Cd7Se5Te2 (#160), neutral missing Cd atom (VCd) (site 7 of 7), 42-atom supercell, referenced to the pure elements
functional: PBEsol
formation energy E_f: 2.91 eV

Pd14SnSb (#123), neutral missing Pd atom (VPd) (site 3 of 5), 32-atom supercell, referenced to the pure elements
functional: MACE-MPA-0 (machine-learned potential)
formation energy E_f: 0.59 eV

Ti3CN2 (#129), neutral missing N atom (VN) (site 2 of 2), 48-atom supercell, referenced to the pure elements
functional: PBEsol
formation energy E_f: 2.86 eV

Au6Si (P4/mmm), neutral Si vacancy, 28-atom cell, Si-rich
functional: HSE06
remark: doubtful: it includes the strain energy of another functional's geometry
formation energy E_f: 0.54 eV

Hf2FeIr2CoGa2 (#115), neutral Fe on the Co site (FeCo), 32-atom supercell, referenced to the pure elements
functional: LDA
remark: doubtful: it includes the strain energy of another functional's geometry
formation energy E_f: 0.16 eV

In3Te (R-3m), neutral C interstitial, 28-atom cell, from the pure elements
functional: r2SCAN
formation energy E_f: 2.75 eV

KPO2F2 (potassium difluorophosphate) (#62), neutral missing P atom (VP), 24-atom supercell, referenced to the pure elements
functional: r²SCAN+D3(BJ)
formation energy E_f: 10.78 eV

ScZr3Pd12 (P4/mmm), neutral Zr-on-Pd antisite (site 1 of 5), 32-atom cell, from the pure elements
functional: r2SCAN
formation energy E_f: 2.59 eV